crystal & system & theory & remark & result \\
\hline
Al at the Σ11 [1$\bar{1}$0] symmetric tilt grain boundary with (332) boundary plane in fcc Cu & solute in place of Cu, solute density per area 3.34 nm⁻² & r2SCAN + Landauer transport & this method missed its lab check on pure metals' clean boundaries; may not be converged & solute-induced increase in specific grain boundary resistance 0.033 fΩ m²; areal resistance 0.215 fΩ m²; mean electron reflection probability 19.4 %; specific Landauer conductance (per unit area) 0.9042 ×10¹⁵ S/m² \\
wet-etch step in which HF and H$_{3}$O⁺ in water jointly break the Si-O bond of the SiO$_{2}$ cluster model SiF$_{3}$-OSiH$_{3}$ & reactants plus 3 explicit H2O, preformed etchant complex conc. 1 M, associative mechanism & r2SCAN-D4/SMD//B3LYP-D4 & this method missed its lab check & Gibbs energy ΔG of the post-reactive complex relative to the reactants at infinite separation (25 °C) 31.6 kJ mol⁻¹ \\
amorphous In-Ga-Zn oxide (In:Ga:Zn = 1:1:4) & O atom (bonded to 1 Ga and 2 Zn; 3.25 Å from the defect) at an O vacancy holding one H (charge -1; as H on metal; the missing O was bonded to 1 Ga and 2 Zn; nearest metals Ga at 1.9 Å, Zn at 2.0 Å, Zn at 2.5 Å, Zn at 3.5 Å and Zn at 3.6 Å) & r2SCAN & such values missed their lab check; a learned potential made the glass; metals trap two of the electrons, and in HSE06 such forms are almost never as stable as charge +1; includes a lasting rearrangement of the glass & ¹⁷O QCC (C_Q) 5.33 MHz; electric field gradient asymmetry parameter 0.47 \\
surface reaction OSiO_ads → SiO_ads + O_ads on single-crystal Ru(10$\bar{1}$5) & - & rev-vdW-DF2 & not checked against measurements & ΔE$_{r}$ (each adsorbed species calculated separately) -0.31 eV \\